Crystal & Symmetry & System & Method & Result \\
\hline
Al$_2$Cu$_3$Ag$_2$ & C2/m & (0 0 1) surface plane, 6.9 Å film & vdW-DF2 & near-Fermi-level density of states (DOS, window half-width ≈ 0.2 eV) 0.287 states/eV per atom \\
YKFr$_2$Br$_6$ & Fm-3m & - & r²SCAN & electron band mass 0.78 mₑ \\